Crystal	Space group	Theory	Thermal-conductivity-weighted median phonon mean free path at 300 K from HSE06 BTE calculations [nm]	Relative contribution of four-phonon processes to the scattering of heat-carrying modes at 300 K, from the Boltzmann transport equation with HSE06 [%]
NiV₂O₆ (nickel metavanadate)	P-1	DFT-HSE06	24.4	7.9
V₂O₃F	Cmcm	DFT-HSE06	49.3	4.0
C5A3 (pentacalcium trialuminate)	-	DFT-HSE06	24.1	14.5
FeO	C2/c	DFT-HSE06	15.6	8.1